First-principles data

Within PET-MAD-S 1.6 (machine-learned potential), monoclinic TiTaNbN$_3$ [C2/m, no. 12] is found to have a formation energy per atom of -1.42 eV per atom.

monoclinic Fe$_5$Co$_2$ [C2/m, no. 12] was studied in MACE-MPA-0 (machine-learned potential), where its formation energy per atom equals -0.02 eV per atom.